Calculated properties

Task: estimate the HSE06 hybrid DFT result for a complex of an O vacancy and 2 substitutional La (replacing 2 neighboring Hf) close to the amorphous HfO2/amorphous SiO2 interface (depth in a-HfO2 = 5.5 Å, relative to interface 1) (remark: one site in one model; shallow levels aren't counted; includes a wider rearrangement of the stack).
Answer: stable defect charge at EF − EV = 0, with EV that of a-HfO2 0.00 e and equilibrium defect charge in the n-type limit, EF = EC of amorphous HfO2 -2 e